Simulation summary

DFT (r2SCAN) gives ordered ScSBr0.5Cl0.5 (space group Pmm2) a best-axis power factor S²σ at optimal electron doping at 600 K for a relaxation time of 10 fs of 94.6 μW/(cm K²), a best-axis power factor S²σ at optimal hole doping at 600 K for a relaxation time of 10 fs of 24.0 μW/(cm K²), a m*_cond (n-type, n = 10²¹ cm⁻³, T = 600 K) of 1.86 m_0, a conductivity effective mass m*c at 600 K for a hole concentration of 10²¹ cm⁻³ of 1.27 m_0, a Fermi surface complexity factor at an electron concentration of 10²¹ cm⁻³ and 600 K of 3.6 and a Fermi surface complexity factor at a hole concentration of 10²¹ cm⁻³ and 600 K of 1.0.

DFT (r2SCAN) gives K2CuAs (space group Cmcm) a best-axis power factor S²σ at optimal electron doping at 600 K for a relaxation time of 10 fs of 29.2 μW/(cm K²), a best-axis power factor S²σ at optimal hole doping at 600 K for a relaxation time of 10 fs of 42.4 μW/(cm K²), a m*_cond (n-type, n = 10²¹ cm⁻³, T = 600 K) of 0.68 m_0, a conductivity effective mass m*c at 600 K for a hole concentration of 10²¹ cm⁻³ of 4.61 m_0 and a Fermi surface complexity factor at an electron concentration of 10²¹ cm⁻³ and 600 K of 2.0.